polar orthorhombic (Pca21) Hf0.5Zr0.5O2 with Tb on 18.8% of the cation sites and compensating vacancies on 4.69% of the O sites, stress-free, one quasi-random Hf13Zr13Tb6O61 cell
functional: r²SCAN+rVV10
remark: the polar phase is strongly distorted; a more distorted form of the stress-free polar phase is lower
ECN(O): 3.3
average length of bonds to O: 2.151 Å